Calculated properties

| Formula | Space group | System | Theory | Remark | Result |
|---|---|---|---|---|---|
| zinc blende Si0.5Ge0.5 | - | vacancy-fluorine pair (V_Ge–F_i), an ordered alloy, charge -2, spin 1/2, about Cs symmetry, nucleus: Si with 4 Ge at 2.41 to 2.45 Å, 2.45 Å from the atom with the most spin, mean of 2 alike | hybrid DFT (HSE06) | - | integrated spin magnetization in the atom's Voronoi volume 0.060 electrons; local s-channel spin population (PAW-sphere projection) 0.005 electrons; atomic p spin population ρ_p (PAW sphere) 0.017 electrons; d-projected spin magnetization within the atom's PAW sphere 0.002 electrons |
| wurtzite Al0.83Sc0.17N with Ga on 8.33% of the cation sites | - | stress-free, one quasi-random Al36Sc8Ga4N48 cell, lowest unconstrained path found for polarization reversal in 48 formula units | r2SCAN+rVV10 | - | volume per cation at the transition state 22.39 Å^3; axial ratio c/a at the transition state 1.578; calculated band-gap energy (at the transition state) 3.65 eV |
| an adlayer of chd on Ru(10-11) | - | 1.59 nm² cell, chd: 1,3-cyclohexadiene | rev-vdW-DF2 | not checked against measurements | adsorption energy per adsorbate averaged over the adlayer, 1.3 per square nanometre, negative if bound -2.70 eV; adsorption energy per adsorbate averaged over the adlayer, 1.9 per square nanometre, negative if bound -2.67 eV; adsorption energy per adsorbate averaged over the adlayer, 3.8 per square nanometre, negative if bound -1.77 eV |
| reaction H2* → 2 H* on Si-terminated tetragonal MoSi2(112) precovered with 16.9 Si per nm² | - | surface cell area 1.24 nm² | harmonic transition-state theory on rev-vdW-DF2 | this method missed its lab check on clean surfaces' barriers; the surface itself rearranges; the layer rearranges into a lower form than its reference; the layer has a lower arrangement that the search missed; counts from the reactant's rearranged layer | log₁₀ of the forward rate constant k_f (s⁻¹) at 200 °C 3.6; log₁₀ of the forward rate constant k_f (s⁻¹) at 300 °C 4.8; log₁₀ of the forward rate constant k_f (s⁻¹) at 400 °C 5.6; common logarithm of the rate constant of the back reaction in s⁻¹ per site, at 300 °C and unit coverages -4.3 |
| CO2 adsorbed on bare RuAl(110) | - | coverage 1.00 per nm², intact | r2SCAN+rVV10 | - | shortest bond from adsorbate O to surface Ru 2.18 Å; shortest bond from adsorbate C to surface Ru 2.03 Å; maximum adsorption-induced C–O bond length change 0.085 Å |
| In2O3 (Ia-3) with Si on 6.25% of the In sites (1.9×10²¹ cm⁻³) | - | periodic array of neutral dopants, site beside 6 O, at the undoped r2SCAN lattice, site symmetry -3, no spin-orbit coupling | DFT (r2SCAN) | not checked against measurements; another form is close in energy, and other methods may prefer it | E_F − E_CBM 1.676 eV |
| O vacancy near the amorphous HfO2/amorphous InGa3Zn2O8 interface | - | at a depth of 5.5 Å in amorphous HfO2 from interface 2, 4-fold coordinated by Hf | HISS | one site in one model; shallow levels aren't counted; a nearby site is lower; a lower state of another sort isn't counted; a lower structure may be missing | equilibrium charge state for E_F = E_VBM of a-InGa3Zn2O8 2 e; equilibrium charge state at E_F = E_C in a-InGa3Zn2O8 1 e |
| gas-phase reaction SnH3F → SnH2F + H | - | - | CCSD(T)//PBE0-D3(BJ) | - | bond dissociation enthalpy (BDE) at 298 K 318.2 kJ mol⁻¹ |
| AsCl3 adsorbed on the bare (111) facet of Cu | - | coverage 1.14 per nm², reacted: split into As (on Cu) and 3 × Cl (on Cu), 3 As-Cl bonds opened | vdW-DF2 | the same calculation in r2SCAN+rVV10 missed its lab check; other products may be lower | energy change on reactive adsorption of the gas-phase molecule (negative if exothermic) -2.42 eV |
| N_O defect in a-In-Zn-O (In/Zn = 1/5) | - | O site, d(O–Zn) = 2.02, 2.04, 2.05 Å and d(O–In) = 2.30 Å in the defect-free cell | DFT (r2SCAN) | a learned potential made the glass; not checked against measurements, and a related check on crystals missed; a single hole may be bound too weakly; one site in one model | E_CBM - E(0/+1) 0.35 eV; E_CBM - E(-1/0) 0.37 eV; E(0/+1) - E_VBM 0.52 eV; E(-1/0) - E_VBM 0.50 eV |
| bare wurtzite ZnO(10-10) | - | ligand transfer O* + SiF4 → O-SiF3* + F*, which hands F to a top Zn atom (originally bonded to 3 O), 1.34 nm² cell | HSE06-D3(BJ)//r2SCAN+rVV10 | not checked against measurements | E_ads of the reactant prior to reaction (more negative = stronger binding) -1.92 eV; ΔE_rxn (separated reactants → product) -1.38 eV |
| reconstructed hydroxylated (0001) surface of hexagonal La2O3 with 2.5 of its OH groups per nm² replaced by chlorine | - | 1.20 nm² surface cell | r2SCAN+rVV10 | - | back-bond scission count per cell 0.0 |
| cubic ordered ZnSe0.25S0.75 | P-43m | substitutional antimony impurity at the selenium site, ordered alloy, chemical potentials referenced to the elemental phases | r2SCAN with HSE06 band edges | not checked against measurements | formation energy for E_F in the middle of the band gap 3.01 eV; stable charge state q at midgap E_F -1 e |
| gaseous MoEt | - | name: ethylmolybdenum | r2SCAN-D4//ωB97X-D3(BJ) | not checked against measurements | vertical ionization potential 7.35 eV; IE_ad (rearranged cation structure) 6.77 eV; vertical electron affinity (VEA) 0.31 eV; electron affinity E(optimized neutral) − E(optimized anion) 0.33 eV; anion vertical detachment energy 0.33 eV |
| a-Si3N4 slab terminated by NH2 (4.3 nm⁻²) and NH (4.3 nm⁻²) | - | reaction N-H* + HfCp2Cl2 → N-Hf(C5H5)2Cl* + HCl (HfCp2Cl2 = dichlorobis(cyclopentadienyl)hafnium) at a full inhibitor layer of acetic acid (bound by AcOH + NH2* → C2H3O2* + NH3; 4.3 per nm²), surface cell area 1.16 nm², p = 10 Pa | transition-state theory on rev-vdW-DF2//r2SCAN+rVV10 | not checked against measurements; a higher saddle may lie on the way; a spectator ligand has slipped on or left its metal; its edge-sharing tetrahedra may be unusually reactive; one patch of a glass that a learned potential made; the slab has a lower form; with estimated vibrations | log10 of the first-order rate constant for reaction of the adsorbed species, in s⁻¹, at 250 °C -23.6 |
| gaseous SeH(OtBu) | - | name: (tert-butoxo)hydridoselenium | ωB97X-D3(BJ) | - | center–ligand internuclear distance R(Se–H) 1.475 Å; distance between the selenium and oxygen atoms 1.788 Å; ∠H–Se–O 97 ° |
| bare bixbyite In2O3(111) | - | etch step CH3F(g) → CH3 (on 1 O) + F (on 2 In) (CH3F breaking its C-F bond), 1.78 nm² cell | HSE06-D3(BJ)//r2SCAN+rVV10 | not checked against measurements | activation energy E_a with respect to the adsorbed reactant state 1.89 eV; E(TS) − E(separated reactants) 1.32 eV; reverse activation barrier 3.36 eV |
| gas-phase dissociation TiF2(NMe2) → TiF(NMe2) + F | - | - | CCSD(T)//ωB97X-D3(BJ) | not checked against measurements | bond dissociation energy at 0 K 6.70 eV |
| isolated neutral Cr–Pb diatomic system | - | lowest-energy state found, classical scattering from the repulsive branch, as a function of c.m. collision energy | scalar-relativistic LDA | not checked against measurements | σ_m at 100 eV 4.85 Å²; σ_m at 300 eV 3.00 Å²; σ_m at 1000 eV 1.64 Å²; σ_m at 3000 eV 0.892 Å² |
| amorphous phase of In-Ga-Zn-O with 1:2:1 cation stoichiometry | - | O atom (neighbours Ga at 1.82 Å (which has 3 O), Zn at 1.89 Å (5 O), Zn at 1.93 Å (4 O); 2.41 Å from the defect) at an O vacancy (charge +1; the missing O was bonded to 1 In, 2 Ga and 1 Zn; nearest metals Ga at 1.8 Å, In at 1.9 Å, Ga at 2.1 Å, Zn at 2.5 Å and Zn at 3.5 Å) | LAK on r2SCAN geometries | not checked against measurements; a learned potential made the glass; this form is never the stable one in HSE06 | isotropic hyperfine interaction constant of the ¹⁷O nucleus -36.1 MHz; ¹⁷O hyperfine principal value (smallest in magnitude) -25.3 MHz; principal ¹⁷O HFCC (middle in magnitude) -25.7 MHz; largest-magnitude ¹⁷O A-tensor principal component -57.2 MHz |
| TiSi2 | Cmcm | Ti on Si's site, the 4c Si site whose nearest neighbor is Si at 2.38 Å | RPBE + defect scattering theory | not checked against measurements | direction-averaged residual resistivity per atomic percent in the dilute limit 40.3 μΩ cm per at.% |
| CH3C(O)CHCHCHCHCH* → CH2C(O)CHCHCHCHCH* + H* on Mo(110) | - | - | r2SCAN+rVV10//rev-vdW-DF2 | not checked against measurements | reaction energy with each species adsorbed separately -0.69 eV |
| amorphous In-Ga-Zn oxide (In:Ga:Zn = 2:1:1) | - | O atom (bonded to 4 In; 3.06 Å from the defect) at an O vacancy (charge 0; the missing O was bonded to 3 In; nearest metals In at 1.7 Å, In at 1.9 Å, In at 2.3 Å, In at 3.1 Å and Ga at 3.3 Å) | DFT (r2SCAN) | not checked against measurements; a learned potential made the glass; with the core hole its sign may differ | O 1s XPS binding energy shift (initial-state approximation) referenced to the mean of all O sites in the defect-free film -0.20 eV; initial-state contribution to the O 1s binding energy shift, referenced to the same atom with no defect present 0.03 eV |
| [Ga(C2H4N4)(OH)(H2O)4]²⁺(aq) | - | octahedral, singlet, ligand bound by 1 ring N, protonated at ring N; ligand, in any protonation state: 3-amino-1,2,4-triazole | ωB97M-V/SMD//B3LYP-D4 with no outer waters | - | WBI(Ga–N_ring) 0.48; Ga–hydroxido Wiberg BO 0.65; lowest Ga–O(H2O) WBI 0.34; max Wiberg BO for Ga–aqua bonds 0.36 |